First-principles data

HCOOH(a) → HCOO(a) + H(a) on the Mo(110) surface with a preadsorbed iodine density of 5.3 atoms/nm² (1.12 nm² cell) was studied in harmonic transition-state theory on rev-vdW-DF2 (remark: this method missed its lab check on clean surfaces' barriers; the layer rearranges into a higher form than its reference, and a lower one may exist), where its 200 °C forward rate constant, log10(k/s⁻¹) equals 12.2, its 300 °C forward rate constant, log10(k/s⁻¹) equals 12.6, its 400 °C forward rate constant, log10(k/s⁻¹) equals 12.8 and its log10 k_b (s⁻¹ per site, unit coverages) at 300 °C equals 1.6.

Within HSE06 (partly with r2SCAN force constants) + T-matrix and Boltzmann transport, a lanthanum dopant on an indium site (La_{In}) in hexagonal indium nitride (neutral, 1e20 defects/cm³) (remark: the same calculation in r2SCAN missed its lab check) is found to have a mode-averaged phonon scattering rate at 0.5 THz due solely to defect-induced mass disorder of 0.00080 ns⁻¹, a mode-averaged phonon scattering rate at 1 THz due solely to defect-induced mass disorder of 0.014 ns⁻¹, a mode-averaged phonon scattering rate at 1.5 THz due solely to defect-induced mass disorder of 0.082 ns⁻¹, a mode-averaged phonon scattering rate at 2 THz due solely to defect-induced mass disorder of 0.35 ns⁻¹, a mode-averaged phonon scattering rate at 3 THz due solely to defect-induced mass disorder of 4.1 ns⁻¹ and a mode-averaged phonon scattering rate at 4 THz due solely to defect-induced mass disorder of 3.7 ns⁻¹.

Within HSE06 hybrid DFT, an interstitial vanadium atom next to a gold substitutional in silicon-I (charge 0, spin 1, about C3v symmetry, nucleus: Si with 4 Si at 2.35 to 2.36 Å, 8.22 Å from the atom with the most spin, mean of 3 alike) (remark: the isotropic part lacks core polarization) is found to have a weakest principal silicon-29 hyperfine coupling of 4.81 MHz, a ²⁹Si A-tensor principal component of second-largest magnitude of 4.94 MHz and a silicon-29 hyperfine interaction along the principal axis of strongest coupling of 8.82 MHz.

Within DFT-LDA, t-ZrO₂:Tb (P42/nmc) with 12.5% Tb on the cation sublattice and 3.12% charge-compensating V_O on the O sublattice (stress-free, one quasi-random Zr28Tb4O62 cell) (remark: the same calculation in r2SCAN+rVV10 missed its lab check; a more distorted form of the stress-free polar phase is lower) is found to have an E − E_Pca2_1 of -73.1 meV per formula unit.

The etch step *Ga + *OH + HCl(g) + H2O(g) → *Ga-Cl + H2O(g) + H2O(g) (HCl turning OH into H2O, with H2O as the proton's relay) on hydroxylated β-Ga2O3(010), with 5.8 terminal OH and 5.8 bridging OH per nm² (1.37 nm² cell) was studied in HSE06-D3(BJ)//r2SCAN+rVV10 (remark: not checked against measurements), where its E(slab with both reactants co-adsorbed) − E(slab) − ΣE(isolated molecules) equals -1.15 eV, its ΔE_rxn with reactants and products at infinite separation equals -0.07 eV, its reaction energy ΔE at the most favourable site found (isolated reactants to isolated products) equals -0.70 eV and its energy of the adsorbed products relative to the separated reactants equals -1.94 eV.

The reaction H(surface) + HF(g) → F(surface) + H2(g) on H-terminated Ge(111) (one H per top Ge atom) with 0.8 H per nm² replaced by F (1.25 nm² cell) was studied in HSE06//r2SCAN+rVV10 (remark: r2SCAN+rVV10 missed its lab check on metals), where its mean reaction energy between zero coverage and this coverage equals -0.22 eV.

Within r2SCAN ΔSCF on r2SCAN+rVV10 geometries, a C atom (bonded to O and 2 C) of intact adsorbed hexafluoroacetylacetone (enol) on clean bixbyite In₂O₃(111) surface (coverage 0.56 per nm²) (remark: not checked against measurements) is found to have a C 1s BE shift from the C site in an isolated Hhfac molecule coordinated to O and 2 C (adjacent non-hydrogen atoms at 1.31, 1.36 and 1.52 Å) of -2.54 eV, an initial-state part of the C 1s shift (relative to C bonded to O and 2 C in gaseous Hhfac, 1.31, 1.36 and 1.52 Å from its heavy neighbours) of -1.32 eV and a final-state (screening) part of the C 1s shift (relative to C bonded to O and 2 C in gaseous Hhfac, 1.31, 1.36 and 1.52 Å from its heavy neighbours) of -1.22 eV.

the transition state for the gas-phase ligand-exchange reaction RuOF₄ + Al(CH₃)₂Cl → RuOClF₃ + Al(CH₃)₂F (singlet path, step 1 of 2) was studied in ωB97X-D3(BJ), where its Ru-F internuclear distance for the bond broken in going from reactants to products equals 1.89 Å, its Mayer bond order for the ruthenium–fluorine bond that undergoes cleavage in the reaction equals 0.60, its Al-Cl internuclear distance for the bond broken in going from reactants to products equals 2.14 Å, its Mayer bond order for the aluminum–chlorine bond that undergoes cleavage in the reaction equals 1.06, its r_Ru–Cl (bond formed during the reaction) equals 4.13 Å and its Mayer bond order of the Ru–Cl bond formed in the reaction equals 0.02.

Within DFT (PBEsol), a calcium vacancy next to a titanium dopant on a calcium site (V_{Ca}–Ti_{Ca}) in cubic calcium fluoride (in the lowest form on its migration path) (remark: a rival form or path lies close; not checked against measurements) is found to have a defect relaxation volume for q = 0 of 7.4 Å^3.

The ligand transfer F* + TiCl4 → Cl* + TiFCl3, which hands Cl to a top Sn atom (originally bonded to 5 O and 1 F) on fluorinated rutile SnO2(110), with 9.3 F per nm² (1.29 nm² cell) was studied in transition-state theory on r2SCAN+rVV10 (remark: this method missed its lab check on barriers; a higher saddle may lie on the way; sensitive to the slab's thickness), where its log10 of the rate of passing over the activation barrier in s⁻¹ per available site, gas reactant at 1 Torr, 150 °C equals 1.2, its log10 of the rate of passing over the activation barrier in s⁻¹ per available site, gas reactant at 1 Torr, 250 °C equals 1.1, its log10 of the rate of passing over the activation barrier in s⁻¹ per available site, gas reactant at 1 Torr, 350 °C equals 1.0, its log10 of the kinetic constant in s⁻¹ for the adsorbed molecule passing over the barrier at 150 °C equals 7.6, its log10 of the kinetic constant in s⁻¹ for the adsorbed molecule passing over the barrier at 250 °C equals 8.4 and its log10 of the kinetic constant in s⁻¹ for the adsorbed molecule passing over the barrier at 350 °C equals 9.0.

Scᵢ migration in Ta₄N₅ (I4/m) was studied in RPBE on r2SCAN geometries (remark: not checked against measurements; a lower path may be missing), where its migration energy along [001] equals 4.91 eV, its upper bound on the migration barrier for three-dimensional diffusion equals 5.08 eV and its solution energy at the highest saddle point, relative to bulk Sc equals 3.74 eV.

The recoil ejection of S from the surface of S/Cu(111) at a coverage of 4.6 atoms/nm² (kick along the outward normal to the S atom, which has 3 S-Cu bonds to the surface and is outermost, 0.66 nm² cell at 0 K) was studied in r2SCAN molecular dynamics (remark: this method missed its lab check on differences between elements' cohesive energies; may be off, as the trajectory didn't conserve energy well; from the kinematics of one elastic head-on hit from behind, so not a sputtering threshold), where its kinematic minimum of the He ion energy for producing the threshold recoil equals 12.2 eV, its kinematic minimum of the Ne ion energy for producing the threshold recoil equals 5.07 eV, its kinematic minimum of the Ar ion energy for producing the threshold recoil equals 4.87 eV, its kinematic minimum of the Kr ion energy for producing the threshold recoil equals 6.01 eV, its kinematic minimum of the Xe ion energy for producing the threshold recoil equals 7.62 eV and its threshold incident electron energy E_th for knock-on ejection equals 66.0 keV.

Within ωB97M-V/C-PCM//B3LYP-D4, the oxidation of the Si-C bond in Si(OSiH₃)₂(OH)-CH₃ (a low-k organosilicate cluster model) by HO₂⁻ in aqueous solution (3 further explicit waters, etchant at 1 mol/L, multistep oxidation) (remark: this method missed its lab check; probably too high, as this functional overestimates saddles with a long O-O bond) is found to have a Gibbs energy of activation at 25 °C taken as the largest increase from the reactants or any preceding minimum of 126.1 kJ/mol and a log₁₀(k_TST/s⁻¹) per bond (25 °C, [etchant] = 1 M) of -9.3.

the reaction CHCHCHC* → CCHCHC* + H* on Rh(100) was studied in harmonic transition-state theory on r2SCAN+rVV10//rev-vdW-DF2 (remark: the same calculation in rev-vdW-DF2 missed its lab check on barriers), where its 200 °C forward rate constant, log10(k/s⁻¹) equals 11.6, its 300 °C forward rate constant, log10(k/s⁻¹) equals 12.0, its 400 °C forward rate constant, log10(k/s⁻¹) equals 12.2 and its log10 k_b (s⁻¹ per site, unit coverages) at 300 °C equals 6.1.

t-Hf₀.₇₅Zr₀.₂₅O₂:Mg (P42/nmc) with 6.25% Mg on the cation sublattice and 3.12% charge-compensating V_O on the O sublattice (stress-free, one quasi-random Hf23Zr7Mg2O62 cell) was studied in HSE06 hybrid DFT (remark: not checked against measurements; the tetragonal cell is distorted, and is tetragonal only on average), where its minimum pseudocubic lattice parameter equals 5.077 Å, its pseudocubic lattice parameter b_pc, with a_pc ≤ b_pc ≤ c_pc equals 5.078 Å and its largest pseudocubic lattice parameter equals 5.153 Å.

The recoil ejection of WO2 from the surface of initially bare W(110), then modified (added O: 4.7 per nm²) (kick along the outward normal to the group WO2 as a whole with ligands that it shared with its neighbours, which has 10 W-W and 4 O-W bonds to the surface and whose W lies 1.15 Å below the highest atom, 0.85 nm² cell at 0 K, one trajectory after a recoil of 14.04 eV, the departing fragment being the kicked atoms with any ligands that hung on them, less any that have broken away) was studied in r2SCAN molecular dynamics, where its F_restore on the departing fragment, t = 197.74 fs equals 0.56 eV/Å, its F_restore on the departing fragment, t = 239.72 fs equals -1.52 eV/Å and its F_restore on the departing fragment, t = 308.58 fs equals 0.12 eV/Å.